With transition-state theory on optB88-vdW//r²SCAN+rVV10, we obtain for the reaction O-[C3H9Si]* + Ta(NtBu)(NMe2)3 → O-Ta(NtBu)(NMe2)2* + [C3H9Si]NMe2 (Ta(NtBu)(NMe2)3 = (tert-butylimido)tris(dimethylamido)tantalum) at a full inhibitor layer of (dimethylamino)trimethylsilane (bound by SiMe3(NMe2) + H* → SiC3H9* + C2H7N; 2.8 per nm²), less one molecule per cell, on a-SiO2 slab with 4.1 surface OH per nm² (1.45 nm² periodic slab, gas held at 10 Pa) (remark: not checked against measurements; from a constrained structure, not a true saddle; one patch of a glass that a learned potential made; the slab has a lower form; the true top may be higher; with estimated vibrations) a log10(net TOF / s⁻¹) at 150 °C, without competing reactions of -14.0, a log10(net TOF / s⁻¹) at 250 °C, without competing reactions of -12.1 and a log10(net TOF / s⁻¹) at 350 °C, without competing reactions of -10.7.

Calculations on the reaction CoCp2 → Co(C5H5)* + C5H5* (CoCp2 = bis(cyclopentadienyl)cobalt) on a-HfO2 slab with 6.7 surface OH per nm² (1.19 nm² periodic slab, gas held at 10 Pa) with transition-state theory on optB88-vdW//r²SCAN+rVV10 (remark: r2SCAN+rVV10 missed its lab check on sticking probabilities; a lower path may exist; a spin crossing wasn't calculated; a structure isn't fully relaxed; its electronic state is in doubt; one patch of a glass that a learned potential made; the path was followed in a higher electronic state; the product can fall back, so it assumes a further step that takes 1 s; the saddle covers only part of the step; with estimated vibrations) yield a log10(net TOF / s⁻¹) at 150 °C, without competing reactions of -21.6, a log10(net TOF / s⁻¹) at 250 °C, without competing reactions of -19.9, a log10(net TOF / s⁻¹) at 350 °C, without competing reactions of -18.9 and a log10(net TOF / s⁻¹) at 450 °C, without competing reactions of -18.1.

Calculations on the reaction Ru(EtCp)(dmpd) → Ru(dmpd)* + EtCp* (Ru(EtCp)(dmpd) = (2,4-dimethylpentadienyl)(ethylcyclopentadienyl)ruthenium) at a full inhibitor layer of butanethiol (bound by BuSH → C4H9S* + ½ H2; 6.1 per nm²) on clean Cu(111) surface (1.48 nm² periodic slab, gas held at 10 Pa) with transition-state theory on rev-vdW-DF2//r²SCAN+rVV10 (remark: not checked against measurements; a surface atom is drawn up, over an unknown barrier; from a constrained structure, not a true saddle; its electronic state is in doubt; the final products' energy is unknown; with estimated vibrations) yield a log10(net TOF / s⁻¹) at 150 °C, without competing reactions of -46.3, a log10(net TOF / s⁻¹) at 250 °C, without competing reactions of -37.7 and a log10(net TOF / s⁻¹) at 350 °C, without competing reactions of -31.8.

Calculations on the reaction [C6H5N]* + Hf(NMe2)4 → NMe2* + [C6H5N]Hf(NMe2)3 (Hf(NMe2)4 = tetrakis(dimethylamido)hafnium) at a full inhibitor layer of aniline (bound by aniline → C6H6N* + ½ H2; 4.0 per nm²), less one molecule per cell, on Ru(0001) + (2×2)-O_hcp at θ = 1/4 (1.76 nm² periodic slab, gas held at 10 Pa) with transition-state theory on r²SCAN+rVV10 (remark: not checked against measurements; the top may be a constrained point on the way into the layer; what leaves is a radical; with estimated vibrations) yield a log10(net TOF / s⁻¹) at 150 °C, without competing reactions of -19.3, a log10(net TOF / s⁻¹) at 250 °C, without competing reactions of -16.6 and a log10(net TOF / s⁻¹) at 350 °C, without competing reactions of -14.8.

With transition-state theory on optB88-vdW//r²SCAN+rVV10, we obtain for the reaction MoOCl4 → MoCl4* + O* (in which further bonds part too) on TiN(111) capped with a complete F layer in place of the next N layer (0.93 nm² periodic slab, gas held at 10 Pa) (remark: r2SCAN+rVV10 missed its lab check on sticking probabilities; a structure isn't fully relaxed; includes a rearrangement of the surface; its electronic state is in doubt; other bonds change too; the path was followed in a higher electronic state; the saddle may be that of another motion) a log10(net TOF / s⁻¹) at 150 °C, without competing reactions of 4.0, a log10(net TOF / s⁻¹) at 250 °C, without competing reactions of 3.2, a log10(net TOF / s⁻¹) at 350 °C, without competing reactions of 2.5 and a log10(net TOF / s⁻¹) at 450 °C, without competing reactions of 1.2.

With transition-state theory on r²SCAN+rVV10, we obtain for the reaction [C3H4F3S]* + Hf(NMe2)4 → NMe2* + [C3H4F3S]Hf(NMe2)3 (Hf(NMe2)4 = tetrakis(dimethylamido)hafnium) at a full inhibitor layer of CF3C2H4SH (bound by CF3C2H4SH → C3H4SF3* + ½ H2; 6.1 per nm²), less one molecule per cell, on clean W(110) surface (1.48 nm² periodic slab, gas held at 10 Pa) (remark: not checked against measurements; an inhibitor lifts off the surface, over an unknown barrier; from a constrained structure, not a true saddle; the final products' energy is unknown; the reference layer relaxed to a lower form; with estimated vibrations) a log10(net TOF / s⁻¹) at 150 °C, without competing reactions of -82.8, a log10(net TOF / s⁻¹) at 250 °C, without competing reactions of -68.3 and a log10(net TOF / s⁻¹) at 350 °C, without competing reactions of -58.4.